Computed values

The band of the Ge-H stretch of GeH bonded to three Ge (one mode per cell) at the reacting site before the step AsH3(g) → AsH2* + H* (at two bonded surface atoms (bare Ge and bare Ge)) on otherwise H-covered Ge(110) (1.4 nm² cell) was studied in r2SCAN+rVV10, where its ω_harm equals 2020 1/cm, its anharmonic wavenumber estimated from a Morse potential equals 1939 1/cm and its vibrational wavenumber in the harmonic approximation with hydrogen exchanged for deuterium equals 1438 1/cm.
The band of the bend of GeH bonded to two Si (the lower in wavenumber of 2 such; one mode per cell) at the reacting site after the step H* + H* → H2(g) (with both atoms from the first of two neighbouring top atoms that aren't dimerised (SiH-H and GeH-H); each site atom also has an outer H) on H-covered Si(001)-2×1 (2.4 nm² cell) was studied in rev-vdW-DF2 (remark: the product may have lower forms), where its ω_harm equals 459 1/cm.